| Formula | Case | Functional | Remark | Direct multiphonon-emission cross section for conduction-band electron capture at 300 K, q = +2 [cm²] | Direct multiphonon-emission cross section for conduction-band electron capture at 150 K, q = +2 [cm²] | Direct multiphonon-emission cross section for conduction-band electron capture at 450 K, q = +2 [cm²] | Electron trapping coefficient at 300 K via direct multiphonon emission, trap charge state +2 prior to capture [cm³/s] | Activation energy of the electron capture cross-section near 300 K, charge state +2 [eV] |
|---|---|---|---|---|---|---|---|---|
| GaN | H_i–V_N pair, spin state with total moment 0 μB for defect charge +2 and 1 μB for defect charge +1 | HSE06 + one-dimensional multiphonon theory | one charge is never the lowest (negative U); one vibration describes it poorly; from an extrapolated curve; near or past the s-wave limit, so it only shows fast capture; such values missed their lab check badly, and real capture can be far faster | 3.6e-13 | 5.4e-13 | 2.8e-13 | 9.5e-06 | -0.01 |